DFT results

AlPt2MgBa (#119), (100) facet, 6.4 Å film
functional: DFT-HSE06
near-Fermi-level density of states (DOS, window half-width ≈ 0.2 eV): 0.361 states/eV per atom

CuAg7 (#123), (110) facet, 8.1 Å film
functional: DFT-r2SCAN
remark: doubtful
near-Fermi-level density of states (DOS, window half-width ≈ 0.2 eV): 0.324 states/eV per atom

Ir2PdGa3 (P4/mmm), (110) surface, 6.2 Å film
functional: DFT-r2SCAN
near-Fermi-level density of states (DOS, window half-width ≈ 0.2 eV): 0.531 states/eV per atom

HfTiS2Se2 (Pm), sheet, 2 layers
functional: rVV10
near-Fermi-level density of states (DOS, window half-width ≈ 0.2 eV): 0.123 states/eV per atom

Po (R-3m)
functional: DFT-r2SCAN
remark: doubtful
near-Fermi-level density of states (DOS, window half-width ≈ 0.2 eV): 0.567 states/eV per atom
avg. Fermi velocity vF: 16.67 10⁵ m/s

SnPd4Mg5 (#123), (110) facet, 6.6 Å film
functional: DFT-PBEsol
near-Fermi-level density of states (DOS, window half-width ≈ 0.2 eV): 0.458 states/eV per atom

Ni5Pd (#187)
functional: DFT-HSE06
remark: doubtful: the run may have ended in a false, metastable or unconverged electronic or spin state
near-Fermi-level density of states (DOS, window half-width ≈ 0.2 eV): 0.335 states/eV per atom
DOS spin polarization near EF: -24.65 %
max. atomic spin moment ms: 1.091 μ_B

SnNi2Y2, thin (100)-oriented layer, about 7 Å thick (on the ordered crystal's own axes), with Pt for the outermost Ni
functional: vdW-DF-C09
near-Fermi-level density of states (DOS, window half-width ≈ 0.2 eV): 0.599 states/eV per atom